formula & case & method & remark & result \\
\hline
interstitial fluorine just below the silicon-terminated (111) surface of C54-phase TiSi2 & axes a < b < c, 1.5 F atoms/nm², most stable site 2.15 to 4.3 Å deep & rev-vdW-DF2 & this method missed its lab check on pure metals; the clean surface is partly reconstructed; a host atom moved far off its site & reaction energy for HF(g) → F(absorbed) + ½ H2(g) (negative if exothermic) 1.74 eV; energy with respect to surface-adsorbed F 2.91 eV \\
the gas-phase dissociative ionization e⁻ + SiHI → SiI⁺ + H + 2 e⁻ & - & r2SCAN-D4//ωB97X-D3(BJ) & not checked against measurements & thermochemical onset at 0 K 10.26 eV \\
gas-phase reaction SeMe(vinyl) → SeMe + vinyl & - & ωB97M-V//PBE0-D3(BJ) & not checked against measurements & BDE at 298 K 302.9 kJ mol⁻¹; Gibbs free energy of reaction at 298 K and 1 bar 252 kJ mol⁻¹; Gibbs free energy of reaction at 500 K and 1 bar 218 kJ mol⁻¹; Gibbs free energy of reaction at 700 K and 1 bar 184 kJ mol⁻¹ \\
an adatom of O on free-standing monolayer TiS3 & - & rev-vdW-DF2 & the same atoms are lower as another defect; such values missed their lab check & ε(1+/0) − E_v -0.21 eV; E_c − ε(1+/0) 0.50 eV; ε(+1/0) − E_vac -5.79 eV \\
aqueous half-reaction [Cu(C4H4O6)(H2O)3] + e⁻ ⇌ [Cu(C4H4O6)(H2O)2]⁻ + H2O & ligand, in any protonation state: L-tartrate & ωB97M-V/SMD//B3LYP-D4 with 12 explicit outer waters & the method's mean absolute error on like measurements is 0.19 V & standard redox potential (vs. SHE) -0.20 V \\
interstitial F at the Σ7 (321)[-111] symmetric tilt grain boundary in CsCl-type NiAl & most stable site, solute coverage of 1 atom per 0.92 nm² & r2SCAN & - & solute-to-nearest-Al distance for the F solute 1.84 Å; solute-to-nearest-Ni distance for the F solute 2.18 Å; Bader charge of solute F -1.01 e; Voronoi atomic volume of segregated F 11.2 Å^3 \\
TaCl3(NSi2H6) + Cl channel of gas-phase TaCl4(NSi2H6) dissociation & - & r2SCAN-D4//ωB97X-D3(BJ) & not checked against measurements & bond dissociation energy at 0 K 3.99 eV \\
gas-phase ion-pair formation e⁻ + GaMe3(PH3) → GaMe3⁻ + PH3⁺ + e⁻ & - & B2GP-PLYP-D3(BJ)//ωB97X-D3(BJ) & not checked against measurements & thermochemical onset at 0 K 10.21 eV \\